DFT results

DFT-r2SCAN gives tetragonal Pt9InSn2 (P4/mmm, tetragonal) a plasma frequency of 2.51 eV, a rms Fermi velocity of 3.07 ×10⁵ m/s, a resistivity times mean free path of 26.0 ×10⁻¹⁶ Ω m², a lowest plasma frequency of 2.49 eV, a highest plasma frequency of 2.56 eV and a resistivity times mean free path along best axis of 25.9 ×10⁻¹⁶ Ω m².
DFT-r2SCAN gives cubic Li15Au4 (I-43d, cubic) a plasma frequency of 3.19 eV, a rms Fermi velocity of 4.60 ×10⁵ m/s and a resistivity times mean free path of 24.0 ×10⁻¹⁶ Ω m².
DFT-r2SCAN gives hexagonal Ti4GaGeN2 (P-6m2, hexagonal) a plasma frequency of 4.09 eV, a rms Fermi velocity of 4.30 ×10⁵ m/s, a resistivity times mean free path of 13.9 ×10⁻¹⁶ Ω m², a lowest plasma frequency of 2.88 eV, a highest plasma frequency of 4.58 eV and a resistivity times mean free path along best axis of 11.9 ×10⁻¹⁶ Ω m².
DFT-r2SCAN gives cubic MgHfIrZn (F-43m, cubic) a plasma frequency of 4.85 eV, a rms Fermi velocity of 5.40 ×10⁵ m/s and a resistivity times mean free path of 11.4 ×10⁻¹⁶ Ω m².
DFT-r2SCAN gives cubic CaLaZnSn (F-43m, cubic) a plasma frequency of 4.19 eV, a rms Fermi velocity of 4.98 ×10⁵ m/s and a resistivity times mean free path of 15.0 ×10⁻¹⁶ Ω m².
DFT-r2SCAN predicts that orthorhombic La12Ag5In (Immm, orthorhombic) has a plasma frequency of 1.73 eV, a rms Fermi velocity of 1.70 ×10⁵ m/s, a resistivity times mean free path of 31.0 ×10⁻¹⁶ Ω m², a lowest plasma frequency of 1.61 eV, a highest plasma frequency of 1.82 eV and a resistivity times mean free path along best axis of 28.5 ×10⁻¹⁶ Ω m².
DFT-r2SCAN predicts that BaCa2LaCu (P4/mmm) has a plasma frequency of 2.32 eV, a rms Fermi velocity of 2.68 ×10⁵ m/s, a resistivity times mean free path of 26.5 ×10⁻¹⁶ Ω m², a lowest plasma frequency of 2.05 eV, a highest plasma frequency of 2.77 eV and a resistivity times mean free path along best axis of 19.1 ×10⁻¹⁶ Ω m².
DFT-r2SCAN predicts that orthorhombic Mn3Fe (Amm2, orthorhombic) has a plasma frequency of 2.90 eV, a rms Fermi velocity of 2.09 ×10⁵ m/s, a resistivity times mean free path of 13.3 ×10⁻¹⁶ Ω m², a lowest plasma frequency of 2.43 eV, a highest plasma frequency of 3.28 eV and a resistivity times mean free path along best axis of 10.6 ×10⁻¹⁶ Ω m².
DFT-r2SCAN gives rhombohedral Sc4Ru2CuAl (R-3m, rhombohedral) a plasma frequency of 4.24 eV, a rms Fermi velocity of 4.80 ×10⁵ m/s, a resistivity times mean free path of 13.9 ×10⁻¹⁶ Ω m², a lowest plasma frequency of 3.98 eV, a highest plasma frequency of 4.36 eV and a resistivity times mean free path along best axis of 13.1 ×10⁻¹⁶ Ω m².
DFT-r2SCAN gives orthorhombic Y3Au4Ge4 (Immm, orthorhombic) a plasma frequency of 2.74 eV, a rms Fermi velocity of 5.33 ×10⁵ m/s, a resistivity times mean free path of 38.5 ×10⁻¹⁶ Ω m², a lowest plasma frequency of 1.75 eV, a highest plasma frequency of 3.82 eV and a resistivity times mean free path along best axis of 21.8 ×10⁻¹⁶ Ω m².
DFT-r2SCAN gives HfRh6Ge4 (P-6m2) a plasma frequency of 3.04 eV, a rms Fermi velocity of 3.81 ×10⁵ m/s, a resistivity times mean free path of 22.4 ×10⁻¹⁶ Ω m², a lowest plasma frequency of 2.67 eV, a highest plasma frequency of 3.66 eV and a resistivity times mean free path along best axis of 17.8 ×10⁻¹⁶ Ω m².
DFT-r2SCAN predicts that tetragonal ScTiGa (P4/nmm, tetragonal) has a plasma frequency of 3.11 eV, a rms Fermi velocity of 3.46 ×10⁵ m/s, a resistivity times mean free path of 18.5 ×10⁻¹⁶ Ω m², a lowest plasma frequency of 1.69 eV, a highest plasma frequency of 3.61 eV and a resistivity times mean free path along best axis of 14.1 ×10⁻¹⁶ Ω m².